Computed values

Task: estimate the HSE06 + SOC result for holes in La$_2$BiCuS$_5$ (space group Pnma).
Answer: absolute Seebeck coefficient S(T = 300 K) at doping level N = 1e+18 cm⁻³ 460 μV K⁻¹, absolute Seebeck coefficient S(T = 300 K) at doping level N = 1e+19 cm⁻³ 268 μV K⁻¹, absolute Seebeck coefficient S(T = 300 K) at doping level N = 1e+20 cm⁻³ 124 μV K⁻¹ and absolute Seebeck coefficient S(T = 300 K) at doping level N = 1e+21 cm⁻³ 79 μV K⁻¹

Q: What does r2SCAN + SOC give for holes in WSe$_2$ (space group P6$_3$mc) (remark: The undoped crystal's own electrons and holes change the coefficient by 10 μV/K or more up to 10¹⁸ per cm³ at 900 K, and the second set's often at heavier doping and lower temperature too. Those values hang on the gap, and on giving electrons and holes the same relaxation time. r2SCAN usually makes a gap too narrow. HSE06 gives these bands a gap of 1.46 eV)?
A: The absolute Seebeck coefficient S(T = 900 K) at doping level N = 1e+18 cm⁻³ is 612 μV K⁻¹, the absolute Seebeck coefficient S(T = 900 K) at doping level N = 1e+19 cm⁻³ is 466 μV K⁻¹, the absolute Seebeck coefficient S(T = 900 K) at doping level N = 1e+20 cm⁻³ is 274 μV K⁻¹ and the absolute Seebeck coefficient S(T = 900 K) at doping level N = 1e+21 cm⁻³ is 107 μV K⁻¹.

Task: estimate the r2SCAN result for Ca$_4$BiPO (space group I4mm) (at 300 K).
Answer: median phonon MFP for thermal transport 42 nm, median group velocity of heat-carrying phonons 2.6 km/s and thermal-conductivity-weighted median phonon lifetime 16 ps

Q: What does r2SCAN give for Zr3O3N2 (space group Cm) (at 300 K)?
A: The phonon frequency below which 50% of the heat is carried for a grain size of 100 nm is 97 cm-1 and the phonon frequency below which 90% of the heat is carried for a grain size of 100 nm is 250 cm-1.

Task: estimate the r2SCAN result for YMoB4 (space group Pbam).
Answer: average ion-clamped dielectric constant 30.06

Q: What does r2SCAN give for MgCdZn2O4 (space group I-42m)?
A: The average self-force constant of Mg is 218 N/m, the average self-force constant of Cd is 164 N/m, the average self-force constant of Zn is 162 N/m and the average self-force constant of O is 193 N/m.

Task: estimate the r2SCAN result for TiFeIrAl (space group F-43m).
Answer: maximum phonon frequency 435 cm-1, ω$_{LO}$,max at Γ 368 cm-1, phonon band center 251 cm-1, θ$_D$ (from mean phonon frequency) 482 K, max. phononic bandgap width 46 cm-1 and zero-point energy correction 46.7 meV/atom

Task: estimate the r2SCAN result for NdPd2Si (space group Pnma).
Answer: a-axis resistivity at 300 K 82 μΩ-cm, b-axis resistivity at 300 K 75 μΩ-cm and ρ (I ∥ c) at 300 K 180 μΩ-cm